Computed values

| formula | symmetry | case | method | unpaired-spin count for q = +2 | unpaired-spin count for q = +1 | unpaired-spin count for q = 0 | unpaired-spin count for q = -1 | unpaired-spin count for q = -2 |
|---|---|---|---|---|---|---|---|---|
| ordered Sr$_{0.75}$Ca$_{0.25}$HfO$_{3}$ | #6 | V$_{\mathrm{Sr}}$, 1b (0.5, 0.5, 0.44) | r2SCAN with HSE06 band edges | 0.00 | 1 | 0.00 | 1 | 0.00 |